Within r2SCAN, NiCu6Zn12 (R-3) is found to have a formation energy of -0.1 eV per atom. barium copper titanium sulfide (BaCuTiS$_3$) (Cmcm) was studied in r2SCAN, where its formation energy equals -1.6 eV per atom. Within r2SCAN, LuCu2ScO2Se2 (P4mm) is found to have a formation energy of -2.1 eV per atom. Zr$_3$Sn$_2$ intermetallic (P4/mbm) was studied in r2SCAN, where its formation energy equals -0.6 eV per atom. lanthanum indium antimonide (LaIn$_2$Sb$_2$) (Cmcm) was studied in r²SCAN+rVV10, where its formation energy equals -0.6 eV per atom. Within r²SCAN+rVV10, C$_{14}$H$_{16}$CuN$_8$O$_{10}$ (P$\bar{1}$) is found to have a formation energy of -0.4 eV per atom. sodium thallium iridium oxide (Na$_3$Tl$_3$IrO$_8$) (R$\bar{3}$m) was studied in r2SCAN, where its formation energy equals -1.2 eV per atom. NbTe2 (R-3m) was studied in r²SCAN+rVV10, where its formation energy equals -0.5 eV per atom.